DFT results

Task: estimate the optB88-vdW//rev-vdW-DF2 result for SiH₃Cl on the Si-terminated (110) surface of Mo₃Si precovered with 17.7 Mo/nm² (lateral cell area: 1.35 nm²) (remark: the same calculation in rev-vdW-DF2 missed its lab check on clean surfaces; an adsorbed state may be short-lived; it may split as it lands; it binds differently on the clean surface).
Answer: change in adsorption energy from the clean surface (positive if weaker) 0.54 eV

Q: What does r2SCAN+rVV10//rev-vdW-DF2 give for Si2H6 adsorbed on Si-terminated tetragonal MoSi2(112) precovered with 3.6 (Cp) per nm² (1.65 nm² cell) (remark: the same calculation in rev-vdW-DF2 missed its lab check on clean surfaces; the search may have missed a lower arrangement of the layer; the clean surface's cell may differ in width)?
A: The change in adsorption energy from the clean surface (positive if weaker) is 0.04 eV.

Q: What does optB88-vdW//rev-vdW-DF2 give for OH adsorbed on Rh(111) precovered with 1.9 (EtCp) per nm² (1.57 nm² cell) (remark: the same calculation in rev-vdW-DF2 missed its lab check on clean surfaces; the clean surface's cell may differ in width)?
A: The change in adsorption energy from the clean surface (positive if weaker) is -0.04 eV.

Task: estimate the r2SCAN+rVV10//rev-vdW-DF2 result for CH₃CH₂OH on the Ru(0001) surface at a cod precoverage of 1.3 molecules nm⁻² (1.59 nm² cell, cod: 1,5-cyclooctadiene) (remark: the same calculation in rev-vdW-DF2 missed its lab check on clean surfaces; the clean surface's cell may differ in width; it binds differently on the clean surface).
Answer: change in adsorption energy from the clean surface (positive if weaker) 0.20 eV

Q: What does rev-vdW-DF2 give for SiH₃CH₃ adsorbed on Co/Si-terminated CoSi(100) precovered with 1.9 (EtCp) per nm² (lateral cell area: 1.56 nm²) (remark: this method missed its lab check on clean surfaces; it may split as it lands; the clean surface's cell may differ in width)?
A: The change in adsorption energy from the clean surface (positive if weaker) is 0.06 eV.

Q: What does optB88-vdW//rev-vdW-DF2 give for CHOH on N(CH₃)₂/Mo(110) at a precoverage of 2.7 N(CH₃)₂/nm² (lateral cell area: 1.12 nm²) (remark: the same calculation in rev-vdW-DF2 missed its lab check on clean surfaces; an adsorbed state may be short-lived)?
A: The change in adsorption energy from the clean surface (positive if weaker) is -0.03 eV.

Q: What does r2SCAN+rVV10//rev-vdW-DF2 give for atomic H adsorbed on Si-terminated CoSi₂(111) precovered with 6.1 Si per nm² (lateral cell area: 1.49 nm²) (remark: the same calculation in rev-vdW-DF2 missed its lab check on clean surfaces; the surface itself rearranges; the clean surface's cell may differ in width)?
A: The change in adsorption energy from the clean surface (positive if weaker) is -0.31 eV.

Q: What does r2SCAN+rVV10//rev-vdW-DF2 give for TiBr4 adsorbed on Si-terminated C54-TiSi2(111) precovered with 8.8 CH3 per nm² (1.36 nm² cell) (remark: the same calculation in rev-vdW-DF2 missed its lab check on clean surfaces; the surface itself rearranges; an adsorbed state may be short-lived; may include a further rebuilding of the surface; it binds differently on the clean surface)?
A: The change in adsorption energy from the clean surface (positive if weaker) is 0.37 eV.

Task: estimate the optB88-vdW//rev-vdW-DF2 result for (CH₃)₃CNH₂ adsorbed on Ir(111) precovered with 1.9 hfac per nm² (1.61 nm² cell, hfac: hexafluoroacetylacetonate) (remark: the same calculation in rev-vdW-DF2 missed its lab check on clean surfaces; the clean surface's cell may differ in width).
Answer: change in adsorption energy from the clean surface (positive if weaker) -0.48 eV

Task: estimate the optB88-vdW//rev-vdW-DF2 result for Cu(acac)2 adsorbed on Al-terminated θ-CuAl2(001) precovered with 21.9 Cu per nm² (1.83 nm² cell, acac: acetylacetonate) (remark: the same calculation in rev-vdW-DF2 missed its lab check on clean surfaces; the surface itself rearranges; the layer rearranges into a lower form than its reference; an adsorbed state may be short-lived; it may split as it lands; the layer is metastable; the clean surface was searched harder than the layer).
Answer: change in adsorption energy from the clean surface (positive if weaker) 1.40 eV

Task: estimate the rev-vdW-DF2 result for the SiH₄ adsorbate on the silicon-terminated (101̄2) face of TaSi₂ already covered by 11.8 additional silicon atoms per square nanometer (lateral cell area: 1.53 nm²) (remark: this method missed its lab check on clean surfaces; an adsorbed state may be short-lived; the clean surface was searched harder than the layer; it binds differently on the clean surface).
Answer: change in adsorption energy from the clean surface (positive if weaker) 0.49 eV

Q: What does optB88-vdW//rev-vdW-DF2 give for SiH3CH3 adsorbed on Si-terminated IrSi(011) (axes b < a < c) precovered with 8.9 CH3 per nm² (lateral cell area: 1.57 nm²) (remark: the same calculation in rev-vdW-DF2 missed its lab check on clean surfaces; the layer rearranges into a lower form than its reference; it may split as it lands)?
A: The change in adsorption energy from the clean surface (positive if weaker) is 0.06 eV.

Q: What does rev-vdW-DF2 give for Al(C₂H₅)₃ on the Al-terminated (110) surface of Al₃Ta precovered with 5.0 I/nm² (lateral cell area: 1.4 nm²) (remark: this method missed its lab check on clean surfaces; an adsorbed state may be short-lived; it may split as it lands; it binds differently on the clean surface)?
A: The change in adsorption energy from the clean surface (positive if weaker) is 0.78 eV.

Task: estimate the optB88-vdW//rev-vdW-DF2 result for AlI₃ on the Al/Rh-terminated (110) surface of RhAl at an initial I coverage of 4.9 atoms nm⁻² (lateral cell area: 1.01 nm²) (remark: the same calculation in rev-vdW-DF2 missed its lab check on clean surfaces; an adsorbed state may be short-lived; it may split as it lands; the clean surface was searched harder than the layer).
Answer: change in adsorption energy from the clean surface (positive if weaker) 2.33 eV

Task: estimate the optB88-vdW//rev-vdW-DF2 result for SiH₃SiH₂ on δ-Ni₂Si(100) in the b < a < c setting, Ni-terminated, precovered with Si (13.4 nm⁻²) (lateral cell area: 1.05 nm²) (remark: the same calculation in rev-vdW-DF2 missed its lab check on clean surfaces; the surface itself rearranges; a bond is so stretched that an adsorbate may be little more than its pieces; the clean surface was searched harder than the layer).
Answer: change in adsorption energy from the clean surface (positive if weaker) 1.42 eV

Task: estimate the rev-vdW-DF2 result for Al(CH3)2Cl adsorbed on Al/Ni-terminated NiAl(110) precovered with 1.2 iPr-dad per nm² (1.64 nm² cell, iPr-dad: 1,4-diisopropyl-1,4-diazabutadiene) (remark: this method missed its lab check on clean surfaces; the clean surface's cell may differ in width).
Answer: change in adsorption energy from the clean surface (positive if weaker) -0.22 eV

Task: estimate the RPBE//rev-vdW-DF2 result for SiH₃* on Ni/Si-terminated NiSi(111) bearing 1.9 pre-adsorbed 1-dimethylamino-2-propoxide (dmap) ligands per nm² (1.54 nm² cell, dmap: 1-dimethylamino-2-propoxide) (remark: the same calculation in rev-vdW-DF2 missed its lab check on clean surfaces; the layer has a lower arrangement that the search missed; the clean surface's cell may differ in width).
Answer: change in adsorption energy from the clean surface (positive if weaker) 0.35 eV